Computed values

We ran a mean-field microkinetic model on r2SCAN+rVV10//rev-vdW-DF2 (worse than guessing on published processes) on Ru thermal ALD process RuOF4/NH3/H2 on Ru(0001) (doses: 10 Pa for 2 s then 100 Pa for 10 s then 100 Pa for 10 s, with 5 s purges) (remark: this model missed its lab check; depends on steps whose barriers are unknown; no growth of Ru; that may be false, as this functional puts deposition too far uphill; a gap in growth may be false, as a full layer can jam in the model) and found that its net Ru growth per cycle (300 °C) is 0.035 atoms/nm².